## uncoated beta-Ga2O3(010), ordered monolayer of the sulfonic acid C12H26O3S (R-SO3H → RSO3* + H*, R = dodecyl, H* on a surface anion), molecules packed at 2.91 per nm², 2 to a cell
optB88-vdW on rev-vdW-DF2 geometries results
remark: not checked against measurements; the uncoated surface has a lower, rebuilt form
monolayer formation energy per molecule from the uncoated substrate and the vapor (negative values favorable): -4.31 eV